Computed values

| Compound | System | Theory | Remark | Quadrupole coupling C_Q of ¹⁷O [MHz] | Field-gradient asymmetry η |
|---|---|---|---|---|---|
| amorphous InGaZnO4 (cooled at 3 K/ps) | O atom (bonded to 2 Ga and 1 Zn; 2.60 Å from the defect) at interstitial H (charge -1; as H on metal; nearest metals Ga at 1.7 Å, Zn at 1.8 Å, Ga at 2.5 Å, In at 2.9 Å and In at 3.2 Å) | r2SCAN | such values missed their lab check; a learned potential made the glass; usually not the lowest form at this charge | -3.16 | 0.74 |